Computed values

| Formula | Symmetry | Case | Theory | Remark | Result |
|---|---|---|---|---|---|
| hydroxylated bixbyite In2O3(111), OH_br density = 3.4 nm⁻² (br = bridging) | - | reaction O-H* + InI3 → O-InI2* + HI (first ligand exchange), A = 1.78 nm² per surface cell | RPBE//r2SCAN+rVV10 | not checked against measurements | adsorption energy prior to reaction, negative for binding -0.74 eV; reaction energy with both reactants and products at infinite separation 0.78 eV; reaction energy at the most stable site found, from separated reactants to separated products 0.41 eV |
| substrate-free brookite-type TiO2 film ((111) orientation, 4 cation layers) | - | hkl in the 9.2 × 5.4 × 5.1 Å cell setting, 7 H2O/74 Å² adsorbed on each face | r2SCAN on r2SCAN+rVV10 geometries | the same calculation in r2SCAN+rVV10 missed its lab check | surface formation energy (mean of both faces, relative to the crystal and free H2O at 0 K) -0.5 J/m^2; binding energy per adsorbed H2O relative to the pristine film (negative for favorable binding) -0.962 eV |
| gaseous Nb(SiMe3)Cl4⁺ | - | doublet, rearranged, cation of: tetrachloro(trimethylsilyl)niobium | ωB97X-D3(BJ) | - | energy of zero-point vibrations 3.212 eV |
| Mo3Al | Pm-3n, no. 223 | point defect P_i, lowest-energy site, P coordinated by 3 Mo and 2 Al, host Mo atoms pushed off their lattice sites, referenced to P2 gas | RPBE on rescaled r2SCAN geometries | not checked against measurements | dissolution energy neglecting zero-point vibrations 3.37 eV; ΔE_sol (with r2SCAN ZPE correction) 3.42 eV |
| Al(CH3)3Cl on the Al-terminated (110) surface of Al3Ta precovered with 8.6 C/nm² | - | in-plane cell area 1.4 nm² | rev-vdW-DF2 | the surface itself rearranges; the layer rearranges into a lower form than its reference; the layer has a lower arrangement that the search missed; may include a further rebuilding of the surface | top harmonic vibrational frequency of the adsorbed species 3085 1/cm |
| OH⁻-induced splitting of the Si–Si linkage in Si(SiH3)3-SiH3 (a molecular model of silicon) in water with N(CH3)4⁺ present | - | associative reaction path, 1 M etchant as a preformed complex, 3 added explicit waters | ωB97M-V/C-PCM//B3LYP-D4 | this method missed its lab check; the change with temperature is unreliable | log10 k (Eyring, per bond, k in s⁻¹, 80 °C, 1 M preassociated etchant) 3.2 |
| reactant complex of the gas-phase protolysis TaH2Cp2Cl + HCl → TaHCp2Cl2 + H2 | - | multiplicity: singlet | ωB97X-D3(BJ) | - | tantalum–hydrogen distance for the bond that the reaction cleaves 1.75 Å; MBO(Ta–H) for the bond broken during the reaction 0.92; hydrogen–chlorine distance for the bond that the reaction cleaves 1.31 Å; MBO(H–Cl) for the bond broken during the reaction 0.90; r(Ta–Cl) for the bond made in the reaction 4.50 Å; Ta–Cl Mayer BO (bond made in the reaction) 0.00 |
| a-InGaZnO4 (cooling rate 3 K/ps) | - | O atom (bonded to 2 In and 1 Zn; to 3 In without the defect; 2.07 Å from the defect) at an O vacancy (charge +2; the missing O was bonded to 2 In, 1 Ga and 1 Zn; nearest metals Zn at 2.3 Å, Ga at 2.3 Å, In at 2.4 Å, In at 2.4 Å and Zn at 3.7 Å) | DFT-r2SCAN | such values missed their lab check; a learned potential made the glass | ¹⁷O quadrupolar coupling constant C_Q 4.74 MHz; η_Q 0.42 |